{"formula": "cubic F6PtSr", "sg": "Fm-3m, cubic", "case": "+4.5% biaxial strain in the (001) plane, other dimensions held", "xc": "HSE06", "theoretical minimum vertical band gap [eV]": 4.733, "strain energy [meV per atom]": 26.32, "mean in-plane stress σ∥ (positive = tensile) [GPa]": 4.198}
{"formula": "Re2Sn2S7Se", "sg": "P3m1", "xc": "r2SCAN", "N(E) within ~0.4 eV of EF [states/eV per atom]": 0.276, "spin polarization near EF [%]": -4.39, "maximum local spin moment [Bohr magnetons]": 2.050}